Formula, Symmetry, Theory, Remark, Formation energy [eV per atom]
BaMgO2, P4/nmm, PBEsol+D3, doubtful: it includes the strain energy of another functional's geometry, -2.69